Q: What does DFT (PBE) give for a freestanding sheet of NbWTe2S2 (remark: doubtful: it includes the strain energy of another functional's geometry)?
A: The ΔE_mix vs. isostructural 2D NbWS4 and 2D NbWTe4 is -1.333 meV/atom.